formula; space group; method; remark; ΔH_mix relative to Pd3Pt2NiGe3 (Pm) and Pd3Pt2NiSi3 (Pm) [meV atom⁻¹]
NiPt2Pd3Si2Ge; Pm; DFT (LDA); doubtful: it includes the strain energy of another functional's geometry; -12.50